According to MACE-MPA-0 (machine-learned potential), the (100) surface of Sc-Zr-Co compound ScZr₂Co [#62] (t_film = 12.3 Å) has a surface energy of 1.68 J/m². According to HSE06, the (001) surface of Ti-Sn compound Ti₂Sn [#63] (t_film = 11.1 Å) (remark: doubtful: it includes the strain energy of another functional's geometry) has a surface energy of 1.75 J/m².